Calculated properties

Crystal & Space group & System & Functional & Result & lab value \\
\hline
AlAsO4 & Cmmm & at 300 K & DFT-r2SCAN & cubic force at classical thermal amplitudes (% of harmonic) 10; four-phonon scattering as a percentage of all scattering of heat-carrying phonons 3; off-diagonal contribution to lattice thermal conductivity in percent 1 & - \\
ScSbSe$_3$ & R3m, #160 & - & r2SCAN+rVV10 & volume 25.5 Å^3/atom & - \\
Rb$_4$OBr$_2$ & I4/mmm, #139 & - & r2SCAN and r2SCAN+rVV10 & largest ω$_{LO}$ among the polar modes 302 cm^-1 & - \\
LiMgN$_2$H$_{18}$B$_3$ & P6$_3$/m, #176 & - & DFT-r2SCAN & rate of change of the top mode's frequency with pressure -1.3 cm-1/GPa; Grüneisen constant of the highest-frequency vibration -0.01; minimum mode Grüneisen parameter for frequencies at or above 50 cm-1 -0.75; K 18 GPa & - \\
double perovskite NbDySr$_2$O$_6$ & - & - & DFT-r2SCAN & static dielectric constant ε$_0$ 31.7 & SrDy0.5Nb0.5O3 (alloy): static permittivity 33 (ceramic, microwave frequency) \\
PbCuSm & P6$_3$mc, #186 & - & DFT-r2SCAN & electrical resistivity at 300 K 35.0 μΩ-cm & - \\
sulvanite-type VCu$_3$Se$_4$ & - & - & DFT-r2SCAN & Fröhlich polaron constant α of conduction electrons 0.206; binding energy of the electron polaron 5.1 meV; electron effective mass including polaronic renormalisation 1.7 m0; dimensionless Fröhlich hole–phonon coupling constant 0.133; hole-polaron binding energy E$_b$ 3.3 meV; polaron effective mass m$_p$* (holes) 0.74 m0 & - \\
CoSO4 & Pnma & - & r2SCAN+U & phonon cutoff frequency 1235 cm^-1; highest Γ-point LO phonon wavenumber 1235 cm^-1; ⟨ω$_{ph}$⟩ 497 cm^-1; first-moment Debye temperature 954 K; largest gap in the vibrational density of states (VDOS) 263 cm^-1; vibrational zero-point energy 92.5 meV atom⁻¹ & - \\